[transition-state theory on ωB97M-V//r2SCAN+rVV10] amorphous SiO2 with 4.1 OH per nm², Mo(CO)6 adsorbed on a full inhibitor layer of butyltrihydroxysilane (bound by Si(nBu)(OH)3 + H* → SiC4H11O2* + H2O; 2.8 per nm²), 1.45 nm² cell, gas at 10 Pa (remark: not checked against measurements; one patch of a glass that a learned potential made; the slab has a lower form; with estimated vibrations): log10 of the equilibrium site occupancy (fraction of sites) by the intact molecule at 250 °C, neglecting reactions = -6.4
[transition-state theory on optB88-vdW//r2SCAN+rVV10] β-Si3N4(0001) with 6.0 OH and 6.0 NH per nm², tricarbonyl(trimethylenemethane)ruthenium adsorbed on a full inhibitor layer of (dimethylamino)trimethylsilane (bound by SiMe3(NMe2) + H* → SiC3H9* + C2H7N; 2.0 per nm²), less one molecule per cell,, 1.50 nm² cell (remark: not checked against measurements; the slab has a lower form; with estimated vibrations): molecular desorption activation energy from the local Arrhenius slope at 250 °C = 0.73 eV, log10 of the first-order rate constant for molecular desorption in s⁻¹ at 150 °C = 8.8, log10 of the first-order rate constant for molecular desorption in s⁻¹ at 250 °C = 10.5, log10 of the first-order rate constant for molecular desorption in s⁻¹ at 350 °C = 11.6
[LAK on r2SCAN geometries] a-InGaZnO4 (cooling rate 270 K/ps), In atom (bonded to 6 O at 2.07 to 2.62 Å), defect-free, quenched sample 4 (remark: such values missed their lab check, which had only other elements; a learned potential made the glass): C_Q(¹¹⁵In) = 286 MHz
[r2SCAN+rVV10] slab model of the monoclinic HfO2 (001) surface (P21/c, free-standing, 6 cation layers), at -3% biaxial strain, bare (remark: not checked against measurements): mean bond length in cation plane 1 from each surface, averaged over both sides = 2.033 Å, mean bond length in cation plane 2 from each surface, averaged over both sides = 2.087 Å, mean bond length in cation plane 3 from each surface, averaged over both sides = 2.095 Å
[r2SCAN+rVV10//rev-vdW-DF2] adsorbed CH2CHCHCO on Ru(0001) (remark: the same calculation in rev-vdW-DF2 missed its lab check): adsorbate binding energy (negative = attractive) = -3.75 eV, formation energy referenced to gas-phase CH4, H2O and H2 = 3.43 eV
[a collision-limit estimate on r2SCAN-D4//PBE0-D3(BJ)] the gas-phase reaction [AlCl2(OAc)]2 → 2 AlCl2(OAc) (remark: not checked against measurements): log10 of an upper bound on the high-pressure rate constant in s⁻¹ at 200 °C = 3.2, log10 of an upper bound on the high-pressure rate constant in s⁻¹ at 300 °C = 6.1, log10 of an upper bound on the high-pressure rate constant in s⁻¹ at 400 °C = 8.2
[rev-vdW-DF2] bare Cu(100) surface, ordered monolayer of the carboxylic acid C3H6O2 (R-COOH → RCOO* + ½ H2, R = ethyl), 4.51 molecules per nm², 2 per cell (remark: this kind of calculation missed its lab check; such changes were mostly too negative): work function shift ΔΦ on coating = -0.84 eV
[PBEsol on HSE06 geometries] 4H-carborundum, pair made of a Si monovacancy and a C monovacancy, 4H polytype, charge -3, spin 1/2, on the hexagonal site of C and the quasi-cubic site of Si, about Cs symmetry, nucleus: C with 4 Si at 1.88 to 1.90 Å, 1.9 Å from the atom with the most spin, mean of 2 alike: isotropic ¹³C hyperfine coupling constant = 10.1 MHz, dipolar ¹³C hyperfine coupling constant T (A∥ = a_iso + 2T) = 2.98 MHz, site spin magnetisation (Voronoi-cell integration) = 0.035 electrons
[transition-state theory on r2SCAN+rVV10] one-OH-one-H-per-dimer Si(100)-(2×1) with all OH on the same side of the row, etch step (*Si)2(*SiH)Si(OH) + HCl(g) → (*Si)2(*SiH)SiCl + H2O(g) (HCl replacing OH), 1.18 nm² cell (remark: this method missed its lab check on barriers): log10 of the reaction rate per free site (s⁻¹) from the gas at 1 Torr and 25 °C = -1.3, log10 of the reaction rate per free site (s⁻¹) from the gas at 1 Torr and 250 °C = 0.1, log10 of the reaction rate per free site (s⁻¹) from the gas at 1 Torr and 600 °C = 1.0, log10 of the kinetic constant in s⁻¹ for the adsorbed molecule passing over the barrier at 25 °C = 0.7, log10 of the kinetic constant in s⁻¹ for the adsorbed molecule passing over the barrier at 250 °C = 5.7, log10 of the kinetic constant in s⁻¹ for the adsorbed molecule passing over the barrier at 600 °C = 8.3
[DFT-PBEsol] a 4-atom Ru cluster on bare IrO2(110), lowest form found, unreacted with the surface (remark: the same calculation in r2SCAN+rVV10 missed its lab check; may include a change of the surface itself; the thin slab distorts): cluster binding energy per atom vs. separated adatoms on the surface (positive = bound) = 1.42 eV, energy to remove one atom from the cluster as an isolated adatom = 2.65 eV
[optB88-vdW//rev-vdW-DF2] *CH3C(O)CHC(CH2)O → *CH3CCHC(CH2)O + *O over Mo(321) (remark: the same calculation in rev-vdW-DF2 missed its lab check): E_a from the adsorbed reactant = 0.68 eV
[r2SCAN+rVV10] one Ne atom on free-standing graphene with a 21.8° tilt boundary of pentagons and heptagons (remark: r2SCAN+rVV10 missed its lab check on the few such cases measured): permeation transition-state energy relative to the gas phase = 12.87 eV, E_ad at the equilibrium physisorption distance (negative means bound) = -0.062 eV, translocation barrier measured from the physisorption minimum = 12.93 eV